Simulation summary

formula  space group  functional  DOS at the Fermi level [per eV per atom]
BaCo2Ga6Al3  P6/mmm  r2SCAN  0.12
ScZrNiRu  #47  r2SCAN  0.65
K2Cu2MgSe4  #12  r2SCAN  0.65
NbPt2Cu  #123  r2SCAN  0.63
VFe5Ni6  C2/m  r2SCAN  0.54
PdPt2Zn4  I4/mmm  r2SCAN  0.23
LaRhGeN  #129  r2SCAN  0.33
Ti5Al2Sb  #140  r2SCAN  0.84
Ba3Ni2Al2  #57  r2SCAN  0.72
Sc4Au2In5  #10  r2SCAN  0.46
PdPb2  #140  r2SCAN  0.50
MgNi5As3  Cmcm  r2SCAN  0.47
ScNiGa  #62  r2SCAN  0.58
Y5Co2Sb  #69  r2SCAN  0.51
Pt3Ga7  #229  r2SCAN  0.23
Rb2NiMnSe4  #70  r²SCAN+rVV10  0.37
BaYTe2  R3m  r²SCAN+rVV10  0.67
BaCaAg2Zn2  #164  r2SCAN  0.60
Sc5PTe4  R-3m  r2SCAN  0.62
Ba2SrYSe4  P2/m  r²SCAN+rVV10  0.26
LaCu2Au10  #69  r2SCAN  0.31
Mo2Ru3Ga  P4/mmm  r2SCAN  0.83
La2Co3Ge5  #72  r2SCAN  0.55
LaAg9Zn3  #12  r2SCAN  0.38